DFT results

Q: What does optB88-vdW//r2SCAN+rVV10 give for the reaction O-H* + Hf(NMe2)4 → O-Hf(NMe2)3* + HNMe2 (Hf(NMe2)4 = tetrakis(dimethylamido)hafnium) at a full inhibitor layer of bis(dimethylamino)dimethylsilane (bound by SiMe2(NMe2)2 + H* → SiC4H12N* + C2H7N; 2.8 per nm²), less one molecule per cell, on Co native oxide surface model: wurtzite CoO(0001), 5.7 OH/nm², all bridging (1.40 nm² of surface per supercell) (remark: not checked against measurements; this method nearly closes the oxide's gap)?
A: The reaction energy from the separated reactants to the adsorbed products is -0.72 eV and the overall reaction energy, separated reactants to separated products is -0.47 eV.

Task: estimate the optB88-vdW//r2SCAN+rVV10 result for the reaction HfCl4 → HfCl3* + Cl* at a full inhibitor layer of isopropanol (bound by iPrOH → C3H7O* + ½ H2; 3.4 per nm²) on Cu(111) (clean surface) (1.48 nm² of surface per supercell) (remark: not checked against measurements; includes a rearrangement of the surface; the inhibitors move aside, over an unknown barrier).
Answer: reaction energy from the separated reactants to the adsorbed products -1.98 eV

Task: estimate the optB88-vdW//r2SCAN+rVV10 result for the reaction [C3H5O]* + Ru(tmm)(CO)3 → [C3H5O]Ru(tmm)(CO)2* + CO (Ru(tmm)(CO)3 = tricarbonyl(trimethylenemethane)ruthenium) at a full inhibitor layer of acetone (bound by acetone → C3H5O* + ½ H2; 3.4 per nm²) on clean TiN (100) facet (1.78 nm² of surface per supercell) (remark: not checked against measurements).
Answer: overall reaction energy, separated reactants to separated products 1.41 eV

Task: estimate the RPBE//r2SCAN+rVV10 result for the reaction C5H7N2* + H2 → IMe + H* at a full inhibitor layer of 1,3-dimethylimidazol-2-ylidene (bound by IMe → C5H7N2* + ½ H2; 3.4 per nm²) on W(110) (clean surface) (1.48 nm² of surface per supercell) (remark: r2SCAN+rVV10 missed its lab check on layers' densities and losses).
Answer: reaction energy from the separated reactants to the adsorbed products -0.09 eV, overall reaction energy, separated reactants to separated products -0.55 eV and energy of desorption of the volatile product -0.46 eV

Q: What does r2SCAN+rVV10 give for the reaction [C8H17O3P]* + HfCl4 → Cl* + [C8H17O3P]HfCl3* at a full inhibitor layer of octylphosphonic acid (bound by OctPO3H2 + OH* → PC8H17O3* + H* + H2O; 5.0 per nm²) on amorphous HfO2 with 6.7×10¹⁴ OH/cm² (1.19 nm² of surface per supercell) (remark: not checked against measurements; one patch of a glass that a learned potential made; the reference layer relaxed to a lower form)?
A: The reaction energy from the separated reactants to the adsorbed products is 0.51 eV.

Q: What does optB88-vdW//r2SCAN+rVV10 give for the reaction Ge-H* + Si3H8 → Ge-SiH3* + SiH3(SiH3) on 2×1 reconstruction of the Si0.5Ge0.5 (100) surface terminated with one hydrogen per dimerized atom (1.22 nm² of surface per supercell) (remark: not checked against measurements; one random arrangement of the alloy)?
A: The reaction energy from the separated reactants to the adsorbed products is -0.75 eV, the overall reaction energy, separated reactants to separated products is -0.43 eV and the energy of desorption of the volatile product is 0.32 eV.

Q: What does ωB97M-V//r2SCAN+rVV10 give for the reaction Ru(EtCp)2 → RuC14H17* + H* (Ru(EtCp)2 = bis(ethylcyclopentadienyl)ruthenium) at a full inhibitor layer of (dimethylamino)trimethylsilane (bound by SiMe3(NMe2) → SiC3H9* + C2H6N*; 0.7 per nm²) on amorphous SiO2 after drying, with exposed, strained Si and a free OH coverage of 1.4 per nm² (1.45 nm² of surface per supercell) (remark: not checked against measurements; one patch of a glass that a learned potential made; the slab has a lower form)?
A: The reaction energy from the separated reactants to the adsorbed products is -0.30 eV.

Task: estimate the optB88-vdW//r2SCAN+rVV10 result for the reaction Si-H* + GeCl4 → Si-Cl* + GeHCl3 on (110) face of silicon in which every outermost atom carries one hydrogen atom (1.25 nm² of surface per supercell) (remark: not checked against measurements).
Answer: reaction energy from the separated reactants to the adsorbed products -0.85 eV, overall reaction energy, separated reactants to separated products -0.42 eV and energy of desorption of the volatile product 0.43 eV

Q: What does r2SCAN+rVV10 give for the reaction Ru(EtCp)2 → C14H17Ru* + H* (by C-H scission, and then H2O leaves to the gas; Ru(EtCp)2 = bis(ethylcyclopentadienyl)ruthenium) at a full inhibitor layer of 3-hexyne (bound by hexyne + H* → C6H11*; 2.7 per nm²), less one molecule per cell, on amorphous MoO3 with 4.1 × 10¹⁴ OH/cm² (model of Mo native oxide) (1.46 nm² of surface per supercell) (remark: not checked against measurements; one patch of a glass that a learned potential made)?
A: The reaction energy from the separated reactants to the adsorbed products is -0.39 eV and the overall reaction energy, separated reactants to separated products is 0.48 eV.

Task: estimate the r2SCAN+rVV10 result for the reaction MoH2(C5H5)* + H2 → MoH3* + CpH on amorphous Al2O3 with 7.2 OH per nm², carrying the product of O-H* + MoCp2H2 → O-MoH2(C5H5)* + CpH (1.11 nm² of surface per supercell) (remark: not checked against measurements; one patch of a glass that a learned potential made; the slab has a lower form).
Answer: reaction energy from the separated reactants to the adsorbed products 0.51 eV, overall reaction energy, separated reactants to separated products 3.05 eV, reaction energy from the separated reactants to the separated products, with the surface annealed 2.67 eV and energy of desorption of the volatile product 2.54 eV

Task: estimate the rev-vdW-DF2//r2SCAN+rVV10 result for the reaction [C6H13S]* + MoO2Cl2 → Cl* + [C6H13S]MoO2Cl* at a full inhibitor layer of hexanethiol (bound by HexSH → C6H13S* + ½ H2; 5.9 per nm²), less one molecule per cell, on Mo(110) (clean surface) (1.54 nm² of surface per supercell) (remark: not checked against measurements; other bonds change too; the reference layer relaxed to a lower form).
Answer: reaction energy from the separated reactants to the adsorbed products -3.29 eV and overall reaction energy, separated reactants to separated products 1.60 eV